Simulation summary

vdW-DF2 gives a neutral W antisite on the Se site (site 3 of 3) in WMoSe<sub>3</sub>Te (P3m1, trigonal) (24-atom supercell, referenced to the pure elements) (remark: doubtful: it includes the strain energy of another functional's geometry) a formation energy of 4.58 eV.